DFT results

At the r2SCAN level, Ag5In2F12 in No. 12 shows an EFG tensor eigenvalue Vzz for In of -8.23 ×10²¹ V/m², an In quadrupolar asymmetry parameter ηQ of 0.27, a magnitude of e²qQ/h at the In site of 154 MHz and a highest zero-field quadrupole resonance frequency of the In nuclei of 25.4 MHz. According to r2SCAN, KLi2PbF8 in No. 2 has a theoretical smallest valence-to-conduction band separation at the same k-point of 2.35 eV and a theoretical Eg^SOC of 2.35 eV. At the r2SCAN level, Eu(BF4)Cl in No. 31 shows an electron occupation of the 3p subshell per chlorine atom of 5.4, an occupied Cl 3p band center relative to the valence band maximum of -5.23 eV, an electron occupation of the 2p subshell per fluorine atom of 5.1 and an occupied F 2p band center relative to the valence band maximum of -8.44 eV. According to r2SCAN, BaMgGa2Al in No. 119 has an E_form of -0.4 eV atom⁻¹. According to r2SCAN, HfTi5C5 in C2/m has a 44 component of the elastic stiffness tensor in Voigt notation of 145 GPa, a 55 component of the elastic stiffness tensor in Voigt notation of 165 GPa, a 66 component of the elastic stiffness tensor in Voigt notation of 150 GPa, a 15 component of the elastic stiffness tensor in Voigt notation of -4.9 GPa, a 25 component of the elastic stiffness tensor in Voigt notation of -1.6 GPa and a 35 component of the elastic stiffness tensor in Voigt notation of 4.6 GPa. At the r²SCAN with spin–orbit coupling level, FePt6Cu5 in No. 71 shows a magnetic anisotropy constant K of 1.80 MJ/m³, an E_MCA of 1.8 meV per magnetic atom, a magnetocrystalline anisotropy field μ₀H_A of 13 T, a hardness parameter κ of 4.42, a theoretical maximum energy product of 23 kJ/m³ and a spin contribution to the magnetization of 0.34 T. At the r2SCAN level, HfFeRuSn in No. 216 shows a magnitude of ms(Fe) with SOC of 1.04 Bohr magnetons. At the r2SCAN level, HfPd6Bi in No. 123 shows an unscreened Drude plasma frequency ħω_p of 3.22 eV, an unscreened plasma energy (minimum over polarisation directions) of 2.68 eV, an opaque-surface solar absorptance α_sol of 42 %, a T_lum (film thickness 10 nm) of 14 %, a spectral width of the hyperbolic regime of 0.00 eV and a mean interband ε″ (800–2500 nm) of 33.